DFT results

Formula  Space group  System  Method  Theoretical band gap [eV]
iron nickel germanide (FeNi$_{4}$Ge$_{3}$)  P4/mmm  -  HSE06  0.0
MgZnSeS  P1  on the lattice of MgCdSeS  HSE06  2.4
Ti$_{4}$Ga$_{2}$CN  P$\bar{3}$m1  -  LDA (VWN)  0.0
titanium copper germanide (TiCuGe)  P4/nmm  -  OFR2  0.0
NaCN phase III  -  -  LDA  4.9
magnesium tantalum nitride (Mg$_{2}$TaN$_{3}$)  C2/m  -  r²SCAN  1.5
Rb2TeO2F4  I4/m  -2.4% uniaxial strain along [001], other dimensions held  LDA  3.3
lithium copper scandium telluride (LiCuSc$_{2}$Te$_{4}$)  I$\bar{4}$2m  -  HSE12  2.6
Hf3TiIr4  Imm2  -0.5% biaxial strain in the (100) plane  r²SCAN  0.0
barium magnesium thallium chloride (BaMgTl$_{2}$Cl$_{6}$)  R$\bar{3}$  on the lattice of SrMgTl2Cl6  GAM  4.2
sodium cadmium chloride (Na$_{2}$CdCl$_{4}$)  Cmmm  -  HSE06  5.4
MgCuTeF  P4/nmm  -  HISS+SOC  1.1